DFT results

Compound; Space group; Case; Method; E(ε) − E(0) [meV/atom]; Average in-plane normal stress (+ tensile, − compressive) [GPa]
trigonal CaMg₂Sb₂; P3̄m1, No. 164; (0001) biaxial strain, ε = -0.75%; GGA-PBEsol; 0.990; -0.748